Compound; Symmetry; Functional; Remark; ΔE_mix vs. P6/mmm ZrFe3B2 and P6/mmm ZrOs3B2 [meV atom⁻¹]
ZrFe2OsB2; Cmmm, orthorhombic; PBEsol; doubtful: the cell and its end members may not have kept one structure; -8.043